* Al substituting for Co at the coincidence interface of Si-terminated CoSi2(111) with β-Si3N4(0001), one solute atom per 0.49 nm², matched at 4:1 surface cells, rotated by 0°, Si3N4 strained by -1.2% and -1.2%: PBEsol (remark: not checked against measurements; an idealized interface, with no sites tried inside the Si3N4) segregation energy at the most stable site, relative to a substitutional site in bulk CoSi2 (negative = favorable segregation) -1.17 eV
* chlorine substituted for silicon at the Σ11 (113)[1-10] symmetrical tilt grain boundary in fluorite-structured CoSi2, substituting on the most open Si site, one solute atom per 0.94 nm²: r²SCAN (remark: not checked against measurements; may not be fully relaxed) ΔE_seg from a substitutional site in bulk CoSi2 (negative = attractive) -1.22 eV
* P substituting for Co at the coincidence interface of Si-terminated CoSi2(111) with N-terminated WC-type TaN(0001), substituting on the most open Co site, one solute atom per 0.86 nm², matched at 7:12 surface cells, rotated by 10.9°, TaN strained by -2.2% and -2.2%: r²SCAN (remark: not checked against measurements; an idealized interface, with no sites tried inside the TaN; a lower structure may exist; the clean interface may be only metastable) ΔE_seg from a substitutional site in bulk CoSi2 (negative = attractive) 0.14 eV
* S substituting for Co at the coincidence interface of Si-terminated CoSi2(111) with Ru(0001), substituting on the most compressed Co site, one solute atom per 0.86 nm², matched at 7:13 surface cells, rotated by 5.2°, Ru strained by 2% and 2%: r²SCAN (remark: not checked against measurements; an idealized interface, with no sites tried inside the Ru) ΔE_seg from a substitutional site in bulk CoSi2 (negative = attractive) 0.25 eV
* P substituting for Co at the coincidence interface of Si-terminated CoSi2(111) with two sheets of graphene, one solute atom per 1.10 nm², matched at 3:7 surface cells, rotated by 10.9°, graphene strained by 0.1% and 0.1%: rev-vdW-DF2 (remark: not checked against measurements; an idealized interface, with no sites tried inside the graphene) segregation energy at the most stable site, relative to a substitutional site in bulk CoSi2 (negative = favorable segregation) -1.31 eV
* S substituting for Co at the coincidence interface of Si-terminated CoSi2(111) with bcc Ta(110), one solute atom per 1.22 nm², matched at 5:8 surface cells, rotated by 24.7°, Ta strained by 0.5% and -1.5%: PBEsol (remark: not checked against measurements; an idealized interface, with no sites tried inside the Ta; the solute relaxes over 1 Å off that site) segregation energy at the most stable site, relative to a substitutional site in bulk CoSi2 (negative = favorable segregation) -0.45 eV
* Cl substituting for Co at the coincidence interface of Si-terminated CoSi2(111) with Ti(0001), one solute atom per 0.86 nm², matched at 7:12 surface cells, rotated by 10.9°, Ti strained by -2.2% and -2.2%: r²SCAN (remark: not checked against measurements; an idealized interface, with no sites tried inside the Ti; the partner has distorted; a lower, rearranged form isn't counted; the host has moments that may be an artifact; the interface was relaxed in a higher electronic state) segregation energy at the most stable site, relative to a substitutional site in bulk CoSi2 (negative = favorable segregation) -0.59 eV
* Si substituting for Co at the coincidence interface of Si-terminated CoSi2(111) with N-terminated wurtzite AlN(000-1), one antisite atom per 1.10 nm², matched at 9:13 surface cells, rotated by 13.9°, AlN strained by 0.7% and 0.7%: r²SCAN (remark: not checked against measurements; an idealized interface, with no sites tried inside the AlN) segregation energy at the most stable site, relative to a substitutional site in bulk CoSi2 (negative = favorable segregation) -0.74 eV
* aluminum substituted for silicon at the coincidence interface joining the silicon-terminated (111) faces of CoSi2 and 3C-SiC, one solute atom per 1.10 nm², matched at 9:13 surface cells, rotated by 13.9°, SiC strained by 1.5% and 1.5%: PBEsol (remark: not checked against measurements; an idealized interface, with no sites tried inside the SiC) segregation energy at the most stable site, relative to a substitutional site in bulk CoSi2 (negative = favorable segregation) -0.31 eV